DFT results

Within ωB97X-D3(BJ), the gas-phase ligand exchange MoO2Cl2 + Ga(CH3)3 → MoO2(CH3)Cl + Ga(CH3)2Cl is found to have a new Mo–C bond length in the first product of 2.09 Å, a BO_Mayer(Mo–C) of the new bond in product 1 of 1.06, a Hirshfeld partial charge on the Mo atom of the first product of 0.89 e, a Ga-Cl bond length in the second product (bond formed by the reaction) of 2.17 Å, a Ga–Cl Mayer bond order in the second product (new bond) of 1.04 and a Hirshfeld (stockholder) charge on the second product's Ga atom of 0.53 e.